Computed values

transition-state theory on rev-vdW-DF2//r2SCAN+rVV10 run on clean (0001) facet of Co, reaction TiCl4 → TiCl3* + Cl*, 0.84 nm² cell, gas at 10 Pa (remark: this method missed its lab check on sticking probabilities; the product can fall back, so it assumes a further step that takes 1 s) finished: log10(r_net / s⁻¹) per site at 150 °C, competing reactions neglected = 0.4, log10(r_net / s⁻¹) per site at 250 °C, competing reactions neglected = 0.4, log10(r_net / s⁻¹) per site at 350 °C, competing reactions neglected = 0.4, log10(r_net / s⁻¹) per site at 450 °C, competing reactions neglected = 0.4
RPBE//r2SCAN+rVV10 run on Si(100)-(2×1), with one H on each dimer atom, etch step (*Si)SiCl3 + Cl(g) → *Si• + SiCl4(g) (Cl• breaking the last Si-Si back bond; once the site has reacted with 2 HCl), 1.18 nm² cell (remark: not checked against measurements; without the halogen atom's spin-orbit coupling) finished: energy change of reaction, separated reactants to products after desorption = -3.11 eV
HSE06 on r2SCAN geometries run on amorphous indium gallium zinc oxide with an atomic ratio of In:Ga:Zn = 2:2:1, O atom (bonded to 1 In and 2 Ga; 2.16 Å from the defect) at interstitial H (charge -1; as a hydroxyl; nearest metals Ga at 2.4 Å, In at 2.6 Å, In at 2.7 Å, In at 3.2 Å and In at 3.2 Å) (remark: such values missed their lab check; a learned potential made the glass; metals trap two of the electrons, and in HSE06 such forms are almost never as stable as charge +1; includes a lasting rearrangement of the glass) finished: ¹⁷O quadrupole coupling C_Q (eQV_zz/h) = 4.67 MHz
PBEsol ΔSCF on r2SCAN+rVV10 geometries run on dehydrated a-SiO2 (strained, exposed Si sites, 1.4 free OH nm⁻²), C atom (in C6H16NSi; bonded to H, N and 2 C; one of 2 alike) of reacted SiH3(NiPr2) (split into C6H16NSi (on O) and H (on Si)), coverage 0.69 per nm² (remark: its lab check passed, but had no case like this; one small patch, and a learned potential made the glass; the surface is metastable, as it has a lower form; other products may be lower) finished: EB(C 1s) (adsorbate-free surface E_vac = 0, calibrated to one experimental line) = 291.24 eV
CCSD(T)//ωB97X-D3(BJ) run on gas-phase DEA pathway from GaCl(OH)2 to the fragment anion OH⁻ and its neutral counterpart GaCl(OH) (remark: not checked against measurements) finished: 0 K thermochemical limit for the reaction = 2.62 eV
r2SCAN-D4//ωB97X-D3(BJ) run on gas-phase dissociative electron attachment e⁻ + InH(OMe) → InH + OCH3⁻ (remark: not checked against measurements) finished: 0 K thermochemical limit for the reaction = 0.48 eV
PBEsol ΔSCF on r2SCAN+rVV10 geometries run on hydroxylated α-Al2O3(0001) termination with 15.3 μ-OH/nm², I atom (bonded to Ti; accepting 2 H bonds from O; one of 4 alike) of intact adsorbed TiI4, coverage 0.73 per nm² (remark: its lab check passed, but had no case like this) finished: EB(I 3d5/2) (adsorbate-free surface E_vac = 0, calibrated to one experimental line) = 622.93 eV
DFT-HSE06 run on a Ga dangling bond (backed by two As and one O) with added H near the interface of Al2O3 on cation-terminated In0.5Ga0.5As(001), 0.4 Å into the In0.5Ga0.5As from interface 1, the upper cation-terminated (001) face of In0.5Ga0.5As against Al2O3 (remark: one site in one model; shallow levels aren't counted; a lower structure may be missing) finished: thermodynamically stable charge state for all Fermi levels in the In0.5Ga0.5As gap = 0.00 e
r2SCAN ΔSCF run on amorphous indium gallium zinc oxide with an atomic ratio of In:Ga:Zn = 3:1:1, O atom (neighbours In at 2.10 Å (which has 5 O), In at 2.12 Å (6 O), In at 2.12 Å (5 O); 2.23 Å from the defect) at an O vacancy (charge +2; the missing O was bonded to 3 In; nearest metals In at 2.2 Å, In at 2.2 Å, In at 2.7 Å, In at 3.4 Å and In at 3.6 Å) (remark: not checked against measurements; a learned potential made the glass; includes a lasting rearrangement of the glass; without the cell's charged background, about 0.2 eV higher per unit of positive charge) finished: EB(O 1s) − ⟨EB(O 1s, defect-free film)⟩ = 0.40 eV
LDA + Landauer transport run on Co in the core of a Σ7 (0001) twist GB in hexagonal close-packed Ru, substituting for Ru, 2.26 solute atoms per nm² (remark: the same calculation in r2SCAN missed its lab check on pure metals' clean boundaries; what a magnetic solute adds depends strongly on the functional; the functionals differ on the solute's moment; may not be converged; its magnetic state is unsure) finished: spin-up RA product = 1.22 fΩ m², RA_↓ = 1.22 fΩ m²
r2SCAN+rVV10 run on fully strained (unrelaxed in-plane) epitaxial Mo layer on Os(0001) (remark: this method missed its lab check on wetting) finished: energy cost per film atom of growing monolayer 1 from strain-free bulk metal (negative when wetting is favoured) = 0.03 eV, ΔE per atom for adding monolayer 2 from unstrained bulk metal = 0.38 eV, ΔE per atom for adding monolayer 3 from unstrained bulk metal = 0.41 eV, excess surface energy of the monolayer-covered substrate over the bare substrate, bulk-metal reference = 0.07 J/m^2, Eb(1 ML) = (E_slab + N E_atom − EML/slab)/N = 5.96 eV, energy change per atom on swapping the first monolayer with the substrate's outermost layer = -0.10 eV
DFT-r2SCAN run on fluorine incorporated in place of oxygen in an amorphous InGaZnO4 network quenched at 270 kelvin per picosecond, charge +1, as a fluoride ion, with F bonded to Ga at 1.96 Å, Zn at 2.24 Å, In at 2.29 Å (remark: a learned potential made the glass) finished: harmonic frequency of the defect's highest localized mode with the host clamped = 360 1/cm, net atomic charge of that F from Bader analysis = -0.79 e
HSE06 on r2SCAN geometries run on amorphous indium gallium zinc oxide with an atomic ratio of In:Ga:Zn = 3:1:2, O atom (bonded to 3 In at 2.03 to 2.08 Å), defect-free, quenched sample 3 (remark: such values missed their lab check; a learned potential made the glass) finished: ¹⁷O quadrupole coupling C_Q (eQV_zz/h) = 5.21 MHz
optB88-vdW//rev-vdW-DF2 run on decomposition of *CCHCHCCHC to *CHCCHCHC and *C on N-modified Rh(111) (N adatom coverage 4.0 nm⁻²), 1.01 nm² cell (remark: the same calculation in rev-vdW-DF2 missed its lab check on clean surfaces' barriers; the layer rearranges into a higher form than its reference, and a lower one may exist) finished: activation energy from the adsorbed reactant = 1.38 eV, reverse Ea relative to isolated adsorbed products = 1.18 eV, coverage-induced shift of the transition-state energy from its clean-surface value, both relative to the gas phase = 0.99 eV
HSE06 + Boltzmann transport with a constant mean free path run on monoclinic LaPt2Ge2 in #14, r2SCAN structure, axes b < c < a (remark: not checked against measurements) finished: three-axis-averaged transverse orbital Δρ/ρ(0) at Bℓ = 100 T nm (ℓ the mean free path) = 4.4 %, three-axis-averaged transverse orbital Δρ/ρ(0) at Bℓ = 1000 T nm (ℓ the mean free path) = 93 %, orbital LMR at B × MFP = 100 T nm (mean of three axes) = 2.1 %, orbital LMR at B × MFP = 1000 T nm (mean of three axes) = 30 %
B2GP-PLYP-D3(BJ)//ωB97X-D3(BJ) run on gas-phase DEA reaction HfCl4 + e⁻ → HfCl3 + Cl⁻ (remark: not checked against measurements) finished: 0 K thermochemical limit for the reaction = 1.74 eV
LAK on r2SCAN geometries run on amorphous indium gallium zinc oxide with an atomic ratio of In:Ga:Zn = 5:1:6, O atom (neighbours Zn at 1.95 Å (which has 4 O), Zn at 1.98 Å (5 O), Zn at 2.03 Å (4 O), In at 2.17 Å (5 O); 2.93 Å from the defect) at an O vacancy (charge +1; the missing O was bonded to 1 In, 1 Ga and 2 Zn; nearest metals Ga at 1.6 Å, In at 2.1 Å, Zn at 2.2 Å, Zn at 2.9 Å and Zn at 2.9 Å) (remark: not checked against measurements; a learned potential made the glass; it may ionize in a larger cell; this form is never the stable one in HSE06) finished: oxygen-17 isotropic hyperfine coupling (HFC) = -55.2 MHz, smallest-magnitude principal component of the oxygen-17 hyperfine interaction = -42.3 MHz, principal ¹⁷O hyperfine coupling constant of intermediate magnitude = -42.7 MHz, ¹⁷O hyperfine tensor eigenvalue of greatest magnitude = -80.8 MHz
r2SCAN+rVV10 run on free-standing HfO2 slab (parent phase: antipolar orthorhombic Pbca, orientation: (211), cation layers: 5), indexed on a 10.0 × 5.2 × 5.0 Å cell, in-plane lattice relaxed, with areas as cut, bare (remark: not checked against measurements) finished: ECN of cation layer 1 from each surface, averaged over the two sides = 5.8, ECN of cation layer 2 from each surface, averaged over the two sides = 6.9, ECN of cation layer 3 from each surface, averaged over the two sides = 6.8
scalar-relativistic r2SCAN run on an isolated pair of neutral B and Hf atoms, lowest electronic state found, the interaction energy over the bare nuclei's repulsion (remark: not checked against measurements; lacks spin-orbit coupling, which matters here) finished: screening function at an interatomic distance of 0.7 Å = 0.0248, screening function at an interatomic distance of 0.8 Å = 0.0168, screening function at an interatomic distance of 0.9 Å = 0.0112, screening function at an interatomic distance of 1 Å = 0.00738, screening function at an interatomic distance of 1.1 Å = 0.00485, screening function at an interatomic distance of 1.2 Å = 0.00313
ωB97M-V//ωB97X-D3(BJ) run on gas-phase dissociative ionization e⁻ + SiH2(OMe)2 → SiH(OMe)2 + H⁺ + 2 e⁻ (remark: not checked against measurements) finished: 0 K thermochemical limit for the reaction = 17.51 eV
PBE0-D3(BJ) run on gas-phase reaction TeMe(NEt2) → TeMe + NEt2 (remark: not checked against measurements; spin-orbit coupling is treated only roughly) finished: bond dissociation enthalpy at 298 K = 157.5 kJ/mol, reaction entropy ΔSr (298 K, 1 bar) = 173 J/(mol K)
r2SCAN+rVV10 run on pseudomorphic Nb film on the bare Ta-terminated θ-TaN(0001) surface finished: lower in-plane principal strain of the pseudomorphic layer, reference its own bcc (110) (tensile +) = -11.0 %, ε1 relative to its own bcc (110) (principal misfit strains ε1 ≥ ε2, tension positive) = 8.9 %, misfit strain εm, fcc (111) reference at equal volume per atom (tensile positive) = -0.2 %
ωB97M-V//ωB97X-D3(BJ) run on gaseous Ir(OAc)3, name: tris(acetato)iridium finished: iridium 5d content of the orbital vacated by vertical electron removal = 80 %, oxygen 2p content of the orbital vacated by vertical electron removal = 15 %, r_rms (ionized orbital, vertical ionization) = 1.3 angstrom
rev-vdW-DF2//r2SCAN+rVV10 run on ZrF4(100) in the β phase, reaction Zr* + PMe3(g) → Zr(PMe3)* at a top Zr atom (originally bonded to 6 F), 1.54 nm² cell (remark: not checked against measurements) finished: reaction energy of the ligand's uptake = -1.44 eV